Computed values

formula & space group & method & shear modulus [GPa] & Young's modulus [GPa] \\
\hline
ZrZnGa2 & P4/mmm & r2SCAN meta-GGA & 74 & 182 \\